First-principles data

When an AgGe2AsP2(100) slab (Cmc2_1) is calculated with r2SCAN+rVV10, the surface energy is 0.70 J/m^2.

We ran DFT (r2SCAN) on a Ni19Li2Si6O32(10-1) slab (C2/m) (remark: may be polar) and found that its surface energy is 1.54 J/m^2.